{"formula": "Ga2PAs", "sg": "R3m", "case": "lattice fixed to that of In2PAs", "xc": "GFN1-xTB (tight binding)", "remark": "without LO-TO splitting", "highest optical phonon frequency at Γ [cm^-1]": 235}
{"formula": "CuZn3O4", "sg": "Cm", "xc": "SevenNet-l3i5 (machine-learned potential)", "remark": "without LO-TO splitting", "highest optical phonon frequency at Γ [cm^-1]": 510}
{"formula": "InGaPSb", "sg": "R3m", "xc": "GGA-PBEsol", "remark": "without LO-TO splitting", "highest optical phonon frequency at Γ [cm^-1]": 330}
{"formula": "RuNiCuAl", "sg": "P4mm", "xc": "SevenNet-0 (machine-learned potential)", "remark": "doubtful: it relaxed to a cell whose proportions differ from the given one's by over 8%; without LO-TO splitting", "highest optical phonon frequency at Γ [cm^-1]": 320}
{"formula": "CsInHf2O6", "sg": "P4/mmm", "xc": "MACE-MPA-0 (machine-learned potential)", "remark": "without LO-TO splitting", "highest optical phonon frequency at Γ [cm^-1]": 719}
{"formula": "Ni2CuInSb", "sg": "P3m1", "xc": "MACE-MPA-0 (machine-learned potential)", "remark": "without LO-TO splitting", "highest optical phonon frequency at Γ [cm^-1]": 229}
{"formula": "HfZrSe4", "sg": "P-4m2", "case": "at 3 GPa", "xc": "PET-OMAD-S (machine-learned potential)", "remark": "without LO-TO splitting", "highest optical phonon frequency at Γ [cm^-1]": 243}
{"formula": "ZnCdTe2", "sg": "P-4m2", "case": "+3.6% biaxial strain in the (001) plane", "xc": "DFT-LDA", "remark": "without LO-TO splitting", "highest optical phonon frequency at Γ [cm^-1]": 169}
{"formula": "selenium", "sg": "P3121", "case": "uniaxially strained by +2% along [0001]", "observed": "unstrained Se (trigonal, P3121): highest zone-centre phonon 237 cm⁻¹ (A1 Raman)", "xc": "PET-OMat-S+D3(BJ) (machine-learned potential)", "remark": "without LO-TO splitting", "highest optical phonon frequency at Γ [cm^-1]": 203}
{"formula": "Ba2SrTi3O9", "sg": "Cm", "xc": "rigid-ion Morse (force field)", "remark": "doubtful; without LO-TO splitting", "highest optical phonon frequency at Γ [cm^-1]": 694}
{"formula": "Sn2HfSiO8", "sg": "P2", "xc": "SevenNet-0 (machine-learned potential)", "remark": "without LO-TO splitting", "highest optical phonon frequency at Γ [cm^-1]": 757}
{"formula": "Ba2OS", "sg": "R-3m", "xc": "GGA-PBEsol", "remark": "without LO-TO splitting", "highest optical phonon frequency at Γ [cm^-1]": 290}